When osmium on the aluminum site in 2H-AlN (charge +3, spin 1, about C3v symmetry, nucleus: N with 4 Al at 1.87 to 1.98 Å, 2.91 Å from the atom with the most spin) is calculated with HSE06 hybrid DFT, the spin-up minus spin-down p occupation in the atom's PAW sphere is -0.006 electrons.
We ran rev-vdW-DF2 on r2SCAN+rVV10 geometries on the reaction Si-N + H2 → Si-H + H-N of one molecule with one Si-N bond in hydrogenated amorphous silicon carbonitride (SiCN:H) with 21% H (modelled as Si46N32C26H28) (mean over 3 typical bonds) (remark: barely checked against measurements; the glass is a bond-switching model; this glass's gap and easiest reactions may be those of defects; probably about 0.2 eV too low, to judge by coupled cluster on molecules; many such bonds gave no path; at some sites the attacked bond doesn't fully break) and found that its E(TS) − E(free molecule) − E(empty glass) is 2.42 eV and its activation energy relative to the molecule's lowest-energy state next to the bond is 1.54 eV.
When silicon on the gallium site paired with zinc on the gallium site in zinc-blende GaAs (charge 0, Cs symmetry, local vibrational mode: the 2nd highest of 3) is calculated with r2SCAN meta-GGA, the fractional contribution of the defect's silicon atom to the kinetic energy of the mode is 0.81, the proportion of the vibrational mode's kinetic energy carried by an As neighbour 2.40 Å away from the Si of the defect (greatest share of 3 such neighbours) is 0.07, the fraction of the mode's kinetic energy on an As atom 2.40 Å from the defect's Si (2nd largest fraction among 3 such atoms) is 0.04, the fraction of the mode's kinetic energy on an As atom 2.40 Å from the defect's Si (3rd largest fraction among 3 such atoms) is 0.04 and the angle between ⟨100⟩ and the displacement of the defect Si atom is 17 °.
When a single V adatom on Cu(111) is calculated with DFT (PBEsol) (remark: the same calculation in r2SCAN+rVV10 missed its lab check on metal adatoms), the E<sub>ads</sub> (vs. isolated atom, negative = bound) is -3.286 eV.
When the reaction Ir(hfac)(CO)<sub>2</sub>* → Ir(hfac)(CO)* + CO* on Ir(111) precovered with 7.4 Si per nm² (1.61 nm² cell, hfac: hexafluoroacetylacetonate) is calculated with rev-vdW-DF2 (remark: this method missed its lab check on clean surfaces' barriers; the surface itself rearranges; the barrier may be too high, as the path starts above the reactants' lowest state), the transition-state energy relative to the adsorbed reactant is 1.79 eV.
When the reaction Al(CH3)2(Cp)* → Al(CH3)2* + (Cp)* on Al-terminated D023-ZrAl3(110) is calculated with rev-vdW-DF2 (remark: this method missed its lab check; the barrier may be far too high, as the path may not begin at the reactant's lowest pose), the transition-state energy relative to the adsorbed reactant is 0.41 eV and the energy of the activated complex relative to the reactant in the gas phase is -1.03 eV.
We ran r2SCAN ΔSCF on r2SCAN+rVV10 geometries on a Si atom (in H5N2Si; bonded to 2 H and N, and to N of the surface) of the adsorbed product of the step N-SiH2Cl* + N2H4 → N-SiH2(NHNH2)* + HCl (earlier: SiH2Cl2 binds at N-H and loses Cl as HCl) on (0001) face of beta-Si<sub>3</sub>N<sub>4</sub> bearing 6.0 NH<sub>2</sub> and 6.0 NH species per square nanometre (coverage 0.67 per nm²) (remark: its lab check passed, but had no case like this; the product may have lower forms) and found that its Si 2p3/2 binding energy (referenced to the vacuum level of the adsorbate-free surface, calibrated to one measured line) is 105.22 eV, its silicon 2p3/2 core-electron binding energy shift (ΔCEBE) from the same level in the substrate is 0.55 eV, its initial-state contribution to the substrate-referenced silicon 2p3/2 binding-energy shift is 0.01 eV and its screening component of the substrate-referenced silicon 2p3/2 binding-energy shift is 0.54 eV.
When the etch step *HfF5 + HF(g) → *HfF5-F + H (on 1 O) (HF splitting its H-F bond) on amorphous HfO2 with 6.7 F per nm² (at a site where one Hf atom starts bonded to F at 1.89, F at 2.06, F at 2.09, F at 2.15, F at 2.16, O at 1.96 Å, 1.19 nm² cell) is calculated with RPBE//r2SCAN+rVV10 (remark: not checked against measurements; one patch of a glass that a learned potential made; one site of one small amorphous model; the surface is metastable, as it has a lower form), the ΔE‡ relative to the adsorbed state is 0.41 eV, the transition state energy with respect to the separated reactants is 0.26 eV and the reverse barrier is 0.44 eV.
When the etch step (*O)3Si(OCH3) + H2O(g) → (*O)2Si(OCH3)(OH) + *OH (H2O breaking the Si-O back bond) on (101) face of α-cristobalite SiO<sub>2</sub> carrying 4.9 OCH<sub>3</sub> per nm² (1.63 nm² cell) is calculated with HSE06-D3(BJ)//r2SCAN+rVV10 (remark: not checked against measurements), the pre-reaction adsorption energy (negative = favorable) is -0.39 eV, the product energy minus the sum of the isolated reactant energies is 0.32 eV and the reaction energy from separated reactants to product at the most favorable site found is 0.17 eV.
We ran r2SCAN meta-GGA on an In atom (bonded to 5 O; 3.14 Å from the defect) at interstitial H (charge +1; as a hydroxyl; nearest metals Ga at 2.4 Å, In at 2.8 Å, Ga at 2.8 Å, Ga at 3.0 Å and In at 3.1 Å) in amorphous In-Ga-Zn-O (In:Ga:Zn = 1:4:1) (remark: such values missed their lab check, which had only other elements; a learned potential made the glass) and found that its C_Q(¹¹⁵In) is -147 MHz and its asymmetry η<sub>Q</sub> of the quadrupole coupling tensor is 0.60.
We ran r2SCAN molecular dynamics on one impact of a neutral 25 eV Cl atom on clean Si(100) (p(2×2), buckled dimers) (incident along the normal, on a line that passes 1.79 Å from Si at the top and 0.84 Å from Si 1.4 Å below the top, slab at 0 K) (remark: not checked against measurements; not converged with the k-mesh; one trajectory, not a mean) and found that its relaxed depth of the Cl that stays, relative to the highest host atom, positive downward is -1.0 Å, its N<sub>broken</sub>, slab bonds still broken between remaining atoms after relaxing is 3 and its number of bonds formed in the slab between the remaining atoms after relaxation is 3.
We ran HISS on O-site Cl in amorphous In-Ga mixed oxide ([In]:[Ga] = 1:5) (at an O site originally bonded to Ga at 1.85 Å, Ga at 1.90 Å, Ga at 1.91 Å, Fermi level at the conduction band minimum, against ½Cl2 and ½O2) (remark: a learned potential made the glass; not checked against measurements; one site in one model; includes a lasting rearrangement of the glass) and found that its formation energy of the defect in the +1 charge state is 3.89 eV and its formation energy of the defect in the -1 charge state is 4.55 eV.
We ran LAK on r2SCAN geometries on an O atom (bonded to 4 Zn; 3.74 Å from the defect) (the higher in coupling of 2 such) at an O vacancy (charge 0; the missing O was bonded to 4 Zn; nearest metals Zn at 1.5 Å, Zn at 1.5 Å, Zn at 1.9 Å, Zn at 2.4 Å and Zn at 3.4 Å) in amorphous gallium-zinc oxide (1:5 Ga:Zn) (remark: such values missed their lab check; a learned potential made the glass; the sign means little, as η is near 1) and found that its ¹⁷O QCC (C_Q) is 0.76 MHz.
We ran LAK on r2SCAN geometries on an O atom (bonded to 2 In and 1 Ga; 3.36 Å from the defect) at an O vacancy (charge 0; the missing O was bonded to 2 In and 2 Ga; nearest metals Ga at 1.6 Å, In at 2.0 Å, In at 2.2 Å, Ga at 2.2 Å and Zn at 3.5 Å) in amorphous In-Ga-Zn oxide (In:Ga:Zn = 2:3:1) (remark: such values missed their lab check; a learned potential made the glass) and found that its ¹⁷O QCC (C_Q) is 4.42 MHz.
We ran PBEsol on HSE06 geometries on molybdenum on the indium site paired with the oxygen self-interstitial in bixbyite In<sub>2</sub>O<sub>3</sub> in Ia-3 (charge 0, spin 1/2, on the In site with 6 O at a mean 2.19 Å, about C1 symmetry, nucleus: In with 7 O at 2.14 to 2.30 Å, 3.52 Å from the atom with the most spin) and found that its NQCC of ¹¹⁵In is 123 MHz and its integrated spin magnetization in the atom's Voronoi volume is 0.008 electrons.
We ran r2SCAN meta-GGA on tantalum on the cadmium site in sphalerite-type CdTe (net spin 0 μB at charge +3 and 1 μB at charge +2) (remark: such barriers missed their lab check, and real ones can be far lower) and found that its Marcus activation energy for electron capture by the defect in charge state +3 is 0.80 eV, its classical thermal barrier for hole capture from the 1D configuration-coordinate model, starting charge state +2 is 0.03 eV and its ΔE<sub>b</sub> for h⁺ capture (Marcus), initial charge state +2 is 0.03 eV.